With hybrid DFT (HSE06), we obtain for the (1 0 0) surface of Ba2 Fe1 O6 Sr1 (I4/m, No. 87) (d_slab = 11.8 Å) a maximum local spin moment of 2.743 μB.

Calculations on Rb2OsF2Cl4 (C2/m) with DFT (r2SCAN) yield a maximum local spin moment of 1.134 μB.

With SevenNet-l3i5 (machine-learned potential), we obtain for Al1 Cu12 Li3 (Im-3m, No. 229) a bulk elastic modulus of 105 GPa.

Calculations on Pt3 S2 Se8 Ta2 (C2/m, No. 12) with r2SCAN+D3(BJ) yield an a-axis lattice constant of 22.23 Å, a unit-cell edge length b of 3.586 Å, a cell length c of 8.368 Å, a density of 8.505 g cm⁻³, an average nearest-neighbor distance ⟨dNN⟩ of 2.484 Å and a β (conventional cell) of 105.9 °.

With hybrid DFT (HSE06), we obtain for the (0 1 0) surface of Cs2 I5 Li3 (C2/m, No. 12) (d_slab = 7.0 Å) an average nearest-neighbor distance ⟨dNN⟩ of 2.917 Å, a slab thickness between the outermost nuclei of 5.161 Å and a shortest nearest-neighbor distance of 2.607 Å.

With hybrid DFT (HSE06), we obtain for the (1 1 0) surface of Co2 Mg1 Nb1 (Fm-3m, No. 225) (d_slab = 6.3 Å) a net magnetic moment μ of 0.52 μ_B/atom.

Calculations on Rb1 S1 Sn1 Te2 (P-1, No. 2) with HISS (remark: doubtful) yield a reciprocal of the direction-averaged inverse hole effective mass of 0.469 m₀.

Calculations on neutral antisite platinum on the ruthenium sublattice (next to 6 Pt and 6 Ru) in Pt3 Ru5 (Cmm2, No. 35) (32-atom simulation cell) with TM yield a density of states within about 0.4 eV of the Fermi energy of 1.253 states/eV per atom.

Calculations on As2 Ga1 In4 N3 (C2/m, No. 12) with DFT (r2SCAN) yield a N–neighbour distance averaged over the 6 closest atoms of 2.395 Å and an As–neighbour distance averaged over the 6 closest atoms of 2.875 Å.

Calculations on arsenopyrite-type FeAsTe with DFT (r2SCAN) yield a Te–neighbour distance averaged over the 4 closest atoms of 2.610 Å.

With HISS+SOC, we obtain for the (1 0 1) surface of Ba4 P1 Sn1 (P4/mmm, No. 123) (d_slab = 4.6 Å) a density of states within about 0.2 eV of the Fermi energy of 0.886 states/eV per atom.

Calculations on lanthanum at the barium position in Ba2 Ga4 Pd3 Sn1 (C222, No. 21) (1 in every 6 substituted) with AM05 yield a density of states within about 0.4 eV of the Fermi energy of 0.532 states/eV per atom.

With DFT (PBEsol), we obtain for TaMnGe (P-62m) a formation enthalpy of -0.35 eV per atom.

With DFT (LDA), we obtain for Cd2 Hg1 S1 Se2 (P3m1, No. 156) a frequency of the lowest Γ-point optical mode (negative values denote imaginary frequencies) of 24.58 1/cm.

With r2SCAN+D3(BJ), we obtain for Al4 Br1 Cl1 I2 Te4 (P1, No. 1) a formation enthalpy of -0.88 eV per atom.

With HSE12s, we obtain for a neutral arsenic vacancy defect in As2 B2 Ga1 Sb1 (Cm, No. 8) (30-atom simulation cell) (remark: doubtful: a label or description may not fit the structure that was computed) a density of states within about 0.4 eV of the Fermi energy of 0.134 states/eV per atom.